Computed values

formula & system & method & remark & electron affinity (EA) [eV] \\
\hline
Bi$_{2}$Te$_{2}$O & two-dimensional (2D) nanosheet & HSE06@PBE & doubtful & 3.8 \\
GeSb2SeTe3 & sheet & PBE & doubtful & 4.7 \\
zirconium disulfide & two-dimensional (2D) nanosheet, -1% equibiaxial in-plane strain & PBE0@PBE & - & 4.6 \\
GeBiInTe$_{4}$ & two-dimensional (2D) nanosheet & PBE0 & doubtful & 4.2 \\